Computed values

| Formula | System | Theory | Remark | Reactant Zn-As distance to the leaving group [angstrom] | Total Wiberg-Mayer bond order to the leaving ligand | Bader fragment charge of the leaving ligand before dissociation [e] | D_e to unrelaxed fragments [kJ/mol] |
|---|---|---|---|---|---|---|---|
| gas-phase reaction ZnEt2(AsH3) → ZnEt2 + AsH3 | - | PBE0-D3(BJ) | a ligand is only loosely held | 3.197 | 0.04 | 0.03 | 19 |
| gas-phase reaction Zn(acac)2(AsH3) → Zn(acac)2 + AsH3 | acac: acetylacetonato | PBE0-D3(BJ) | a ligand is only loosely held | 3.904 | 0.00 | 0.00 | 19 |